Simulation summary

ordered YAgSe0.75S0.25Te (Pm, no. 6), +3.6% shear strain between [001] and [010] by MACE-MPA-0 (machine-learned potential) -> energy relative to the unstrained cell 1.809 meV/atom, shear stress 0.583 GPa
ordered GaAs0.4Sb0.6 (I-4m2, no. 119), +2.4% uniaxial strain along [110], other dimensions held by r²SCAN -> energy relative to the unstrained cell 4.264 meV/atom, uniaxial stress, positive in tension 2.269 GPa
Ti3TaC3 (Cmcm, no. 63), -1.6% biaxial strain in the (010) plane by GFN1-xTB (tight binding) -> energy relative to the unstrained cell 8.432 meV/atom, mean in-plane stress, positive in tension -8.454 GPa
ordered Zr0.5Ti2.5S4 (Cmmm, no. 65), +3% uniaxial strain along [001] by r²SCAN (remark: doubtful) -> energy relative to the unstrained cell 6.741 meV/atom
Y4CoCuS2 (Amm2, no. 38), +3% biaxial strain in the (001) plane by SevenNet-0 (machine-learned potential) -> energy relative to the unstrained cell 15.22 meV/atom, mean in-plane stress, positive in tension 3.772 GPa
Co4Cu5Ni (P2/m, no. 10), +1.6% uniaxial strain along [100], other dimensions held by PET-OMat-S (machine-learned potential) -> energy relative to the unstrained cell 2.346 meV/atom, uniaxial stress, positive in tension 4.031 GPa
C3Si (Pmma, no. 51), +1.5% biaxial strain in the (001) plane by GFN1-xTB (tight binding) -> energy relative to the unstrained cell 5.975 meV/atom, mean in-plane stress, positive in tension 7.579 GPa
Hg2GeTe4 (I-4, no. 82), -1% biaxial strain in the (100) plane by GAM -> energy relative to the unstrained cell 0.807 meV/atom, mean in-plane stress, positive in tension -0.297 GPa
In2Al2NAs3 (Pmm2, no. 25), +2% uniaxial strain along [001], other dimensions held by GFN1-xTB (tight binding) (remark: doubtful: it relaxed to a cell whose proportions differ from the given one's by over 8%) -> energy relative to the unstrained cell 1.189 meV/atom, uniaxial stress, positive in tension 0.930 GPa
barium aluminate (BaAl2O4) (P6_322, no. 182), -1.2% uniaxial strain along [0001] by MS2 -> energy relative to the unstrained cell 1.382 meV/atom, uniaxial stress, positive in tension -2.425 GPa
Sn6TeSe (Pmm2), +1.6% biaxial strain in the (010) plane by PET-OMAD-S (machine-learned potential) -> energy relative to the unstrained cell 5.719 meV/atom, mean in-plane stress, positive in tension 1.890 GPa
Co3Si (P6_3/mmc, no. 194), +1% uniaxial strain along [0001] by GFN1-xTB (tight binding) -> energy relative to the unstrained cell 1.186 meV/atom, uniaxial stress, positive in tension 3.003 GPa
Al3Ga4N4P3 (Imm2, no. 44), +4.5% uniaxial strain along [010], other dimensions held by r²SCAN+rVV10 -> energy relative to the unstrained cell 22.05 meV/atom, uniaxial stress, positive in tension 10.37 GPa
La4N2O3 (C2/m), +2.4% biaxial strain in the (001) plane, other dimensions held by PBEsol -> energy relative to the unstrained cell 12.96 meV/atom, mean in-plane stress, positive in tension 4.479 GPa
Sc6WO12 (R-3, no. 148), -1% uniaxial strain along [1-100] by MACE-MPA-0 (machine-learned potential) -> energy relative to the unstrained cell 0.655 meV/atom, uniaxial stress, positive in tension -1.772 GPa
ordered In0.4Ga0.6As (Imm2, no. 44), +3% biaxial strain in the (001) plane by MACE-MPA-0 (machine-learned potential) -> energy relative to the unstrained cell 8.306 meV/atom, mean in-plane stress, positive in tension 1.724 GPa
WRu3 (Imm2), -4.5% uniaxial strain along [001], other dimensions held by PET-OMAD-S (machine-learned potential) -> energy relative to the unstrained cell 48.18 meV/atom, uniaxial stress, positive in tension -26.70 GPa
lakargiite (calcium zirconate), +2.4% biaxial strain in the (010) plane, other dimensions held by rigid-ion Morse (force field) -> energy relative to the unstrained cell 19.36 meV/atom, mean in-plane stress, positive in tension 9.371 GPa
HT-TiPtGe (Pnma, no. 62), +4.5% shear strain between [001] and [100] by MACE-MPA-0 (machine-learned potential) -> energy relative to the unstrained cell 8.063 meV/atom, shear stress 3.569 GPa
Cd2As3I (C2/c, no. 15), -1% biaxial strain in the (010) plane by PET-OMAD-S+D3(BJ) (machine-learned potential) -> energy relative to the unstrained cell 0.954 meV/atom, mean in-plane stress, positive in tension -0.624 GPa
Co3Pt2PdNi2 (Pmmm), +1.2% uniaxial strain along [001] by MACE-MPA-0 (machine-learned potential) -> energy relative to the unstrained cell 1.068 meV/atom, uniaxial stress, positive in tension 2.217 GPa
Ta3Mo5 (Imm2, no. 44), +2% biaxial strain in the (100) plane by EAM (force field) -> energy relative to the unstrained cell 14.75 meV/atom, mean in-plane stress, positive in tension 7.095 GPa
Sb4TeSe3Cl4 (P3m1, no. 156), -0.8% biaxial strain in the (0001) plane by rVV10 -> energy relative to the unstrained cell 0.708 meV/atom, mean in-plane stress, positive in tension -0.486 GPa
FePt3Ni8 (P2/m, no. 10), +3% biaxial strain in the (100) plane by EAM (force field) -> energy relative to the unstrained cell 12.93 meV/atom, mean in-plane stress, positive in tension 5.382 GPa
titanium trisulfide (TiS3) (P2_1/m, no. 11), +5.4% shear strain between [100] and [010] by LDA -> energy relative to the unstrained cell 4.696 meV/atom, shear stress 1.684 GPa
CsUTiTe5 (Pmma, no. 51), +1.6% biaxial strain in the (001) plane by PBEsol (remark: doubtful) -> energy relative to the unstrained cell 3.158 meV/atom
ordered Sc2Te0.75Se2.25 (C2, no. 5), +4.5% biaxial strain in the (010) plane by MACE-MPA-0 (machine-learned potential) -> energy relative to the unstrained cell 24.73 meV/atom, mean in-plane stress, positive in tension 3.135 GPa
MgZn2O3 (P-3m1, no. 164), -0.8% biaxial strain in the (0001) plane by PBEsol -> energy relative to the unstrained cell 1.436 meV/atom, mean in-plane stress, positive in tension -2.818 GPa
TaNb2Mo2W6 (Cm, no. 8), -1% biaxial strain in the (100) plane by SevenNet-0 (machine-learned potential) -> energy relative to the unstrained cell 2.279 meV/atom, mean in-plane stress, positive in tension -2.168 GPa
C5H5NTe3 (P-1), +1.2% biaxial strain in the (001) plane by rVV10 -> energy relative to the unstrained cell 0.406 meV/atom, mean in-plane stress, positive in tension 0.128 GPa
Ta3Sn (Pm-3n), -2% biaxial strain in the (110) plane by CHGNet 0.3.0 (machine-learned potential) -> energy relative to the unstrained cell 7.828 meV/atom, mean in-plane stress, positive in tension -3.574 GPa
ordered Ba0.5Sr0.5TiO3 (P4mm, no. 99), +0.8% biaxial strain in the (001) plane by PET-MAD-S 1.6 (machine-learned potential) -> energy relative to the unstrained cell 1.566 meV/atom, mean in-plane stress, positive in tension 2.490 GPa